Computed values

With HSEsol, we obtain for CoTa (Pm-3m, No. 221) (remark: not the ground state) a cell volume per atom of 14 A^3/atom. With SevenNet-0 (machine-learned potential), we obtain for Zn2Rh3Sr (P6/mmm, No. 191) a cell volume per atom of 18 A^3/atom. Calculations on GaAl5Cu2La2 (Amm2, No. 38) with HSE06 hybrid DFT yield a cell volume per atom of 20 A^3/atom. Calculations on ordered HgS0.25Se0.75 (R-3m, No. 166) with HSE06 hybrid DFT yield a cell volume per atom of 23 A^3/atom. Calculations on BeInAlSe4 (I-4) with DFT (PBEsol) yield a cell volume per atom of 24 A^3/atom. Calculations on ordered Hf0.5Zr0.5Cu (P4mm, No. 99) with DFT (PBEsol) yield a cell volume per atom of 17 A^3/atom. Calculations on ZnMgSrN2 (I4mm, No. 107) with r2SCAN meta-GGA yield a cell volume per atom of 16 A^3/atom. With MACE-MPA-0 (machine-learned potential), we obtain for Cu5YAs (P4/mmm, No. 123) a cell volume per atom of 16 A^3/atom.